Calculated properties

## Sr-Zn-Ga compound SrZnGa [Imm2]
r2SCAN results
degree of current spin polarization (negative when minority-spin dominated): 0.00 %
ħω_p (minimum over directions): 3.02 eV
maximum directional plasma frequency ω$_p$,max: 3.76 eV
ρλ: 24.1 10⁻¹⁶ Ω m²
ρλ along the best axis: 21.3 10⁻¹⁶ Ω m²
resistivity × electron MFP, worst axis: 26.3 10⁻¹⁶ Ω m²